- amorphous InGaZnO4 (cooled at 3 K/ps), Zn atom (bonded to 4 O; 3.58 Å from the defect) at an O vacancy holding two H (charge +2; as one H on metal and a hydroxyl; the missing O was bonded to 2 In and 1 Ga; nearest metals Ga at 1.9 Å, In at 2.0 Å, In at 2.3 Å, Ga at 3.3 Å and Zn at 3.6 Å): r²SCAN (remark: not checked against measurements; a learned potential made the glass; without the cell's charged background, about 0.2 eV higher per unit of positive charge; with the core hole its sign may differ) Zn 1s binding energy shift without final-state effects, relative to the Zn average in the defect-free film 0.38 eV, initial-state ΔBE(Zn 1s) vs. the same atom without the defect 0.18 eV